First-principles data

surface-hydroxylated (-111)-oriented monoclinic HfO2 carrying 2.3 terminally bound and 2.3 bridged OH per nm², reaction Ru(dmbd)(CO)3 → RuC9H10O3* (in which the surface's O-H bond parts; Ru(dmbd)(CO)3 = tricarbonyl(2,3-dimethylbutadiene)ruthenium), lateral cell area 1.31 nm², under 10 Pa of gas | transition-state theory on HSE06-D3(BJ)//r²SCAN+rVV10 (remark: r2SCAN+rVV10 missed its lab check on sticking probabilities; the product can fall back, so it assumes a further step that takes 1 s) | log10 of the net rate per site in s⁻¹ at 150 °C, for this reaction in the absence of competing ones: -5.0 | log10 of the net rate per site in s⁻¹ at 250 °C, for this reaction in the absence of competing ones: -7.2 | log10 of the net rate per site in s⁻¹ at 350 °C, for this reaction in the absence of competing ones: -8.7 | log10 of the net rate per site in s⁻¹ at 450 °C, for this reaction in the absence of competing ones: -9.7
clean copper (111) surface, TiI4 adsorbed on a full inhibitor layer of aniline (bound by aniline → C6H6N* + ½ H2; 5.4 per nm²), less one molecule per cell,, 1.48 nm² surface unit cell | r²SCAN+rVV10 | closest I···H contact, I of the molecule to H of an inhibitor: 3.04 Å | height of the precursor's Ti relative to the undisturbed layer's topmost non-H atom: 3.9 Å | net QTAIM (Bader) charge of the adsorbed species: -0.14 e
TiN(100) (clean surface), tricarbonyl(trimethylenemethane)ruthenium adsorbed on a full inhibitor layer of diethyl disulfide (bound by Et2S2 → 2 C2H5S*; 2.8 per nm²), less one molecule per cell,, 1.78 nm² surface unit cell | rev-vdW-DF2//r²SCAN+rVV10 (remark: not checked against measurements) | energy change on adsorption of the intact molecule (negative if bound): -0.61 eV
non-crystalline SiO2 with 4.1 surface OH groups per square nanometer, reaction O-[C3H9Si]* + Co(iPr-amd)2 → O-Co(iPr-amd)* + [C3H9Si]iPr-amd (Co(iPr-amd)2 = bis(N,N'-diisopropylacetamidinato)cobalt) at a full inhibitor layer of (dimethylamino)trimethylsilane (bound by SiMe3(NMe2) + H* → SiC3H9* + C2H7N; 2.8 per nm²), 1.45 nm² surface unit cell | rev-vdW-DF2//r²SCAN+rVV10 (remark: not checked against measurements; a higher saddle may lie on the way; from a constrained structure, not a true saddle; one patch of a glass that a learned potential made; the slab has a lower form) | ETS − E(separated reactants): 2.38 eV | ΔE‡ (from the adsorbed state): 3.11 eV
bare Ru(0001), reaction C5H14NSi* → CH2* + C4H12NSi* at a full inhibitor layer of (dimethylamino)trimethylsilane (bound by SiMe3(NMe2) → SiC5H14N* + ½ H2; 1.9 per nm²), 1.57 nm² cell | r²SCAN+rVV10 (remark: this method missed its lab check on layers' densities and losses; a lower path may exist) | activation energy Ea: 0.25 eV
clean tungsten (110) surface, reaction Hf(NMe2)4 → C8H23HfN4* + H* (by C-H scission; Hf(NMe2)4 = tetrakis(dimethylamido)hafnium) at a full inhibitor layer of phenylphosphonic acid (bound by PhPO3H2 → PC6H6O3* + ½ H2; 2.0 per nm²), less one molecule per cell,, lateral cell area 1.48 nm², under 10 Pa of gas | transition-state theory on r²SCAN+rVV10 (remark: not checked against measurements; assumes that the H is carried off; with estimated vibrations) | log10 of the net rate per site in s⁻¹ at 150 °C, for this reaction in the absence of competing ones: 4.1 | log10 of the net rate per site in s⁻¹ at 250 °C, for this reaction in the absence of competing ones: 4.1 | log10 of the net rate per site in s⁻¹ at 350 °C, for this reaction in the absence of competing ones: 4.0